Calculated properties

When Al$_{2}$SeS [P$\bar{6}$m2] (under biaxial strain of -1.5% in the (0001) plane) is calculated with PET-OMAD-S+D3(BJ) (machine-learned potential) (remark: without LO-TO splitting), the highest zone-center phonon is 493 cm⁻¹.

We ran mBJ on In$_{2}$GaAlP$_{4}$ [R3m] and found that its hole mass (harmonic mean over directions) is 0.341 m_e.

We ran LDA on Sc$_{2}$GaAl$_{3}$N$_{6}$ [P3m1] and found that its lowest optical phonon at the zone centre (negative if imaginary) is 105.2 cm⁻¹, its mean electronic relative permittivity is 7.500 and its long-wavelength refractive index (mean over directions) is 2.739.

We ran PBE on InGa$_{3}$Al$_{2}$Sb$_{6}$ [P3m1] and found that its elastic constant C44 is 23.26 GPa, its Poisson's ratio (Hill average) is 0.256, its Vickers hardness (empirical estimate) is 3.888 GPa, its longitudinal speed of sound in a polycrystal is 3.996 km/s, its transverse speed of sound in a polycrystal is 2.287 km/s and its elastic Debye temperature is 240.4 K.

We ran r²SCAN+rVV10 on Pb$_{2}$SeTe [R3m] and found that its formation energy is -0.34 eV per atom.

We ran AM05 on hexagonal-diamond Ge and found that its lowest optical phonon at the zone centre (negative if imaginary) is 51.37 cm⁻¹.

When Hf$_{2}$SnSiO$_{8}$ [I$\bar{4}$m2] (ε = +2.4% along [110], all other strain components zero) is calculated with PET-OMAD-S (machine-learned potential), the energy relative to the unstrained cell is 5.274 meV/atom and the uniaxial stress, positive in tension is 5.852 GPa.

When LiEu$_{2}$Ge$_{2}$ [P4/mbm] is calculated with PBE+U, the lattice constant a is 7.791 Å and the lattice constant c is 4.499 Å.

We ran PBE on wurtzite SiC (at p = 15 GPa) and found that its lowest optical phonon at the zone centre (negative if imaginary) is 254.6 cm⁻¹ and its mean electronic relative permittivity is 6.923. When SiC (2H, P63mc) at ambient pressure is measured, the electronic permittivity is 6.84 (along c).

When a 2D sheet of MoSe$_{2}$ (in-plane uniaxial ε = +2%, ⊥ shortest lattice translation) is calculated with PBEsol, the calculated smallest direct gap is 1.494 eV.

We ran MACE-MPA-0 (machine-learned potential) on Sc$_{2}$GaAlO$_{6}$ [Cm] (-3% [010] uniaxial strain) and found that its volume is 11.1 Å³ per atom.

When MgZn$_{4}$S$_{5}$ [R3m] (under biaxial strain of +1% in the (0001) plane) is calculated with MACE-MPA-0 (machine-learned potential), the volume is 21.1 Å³ per atom.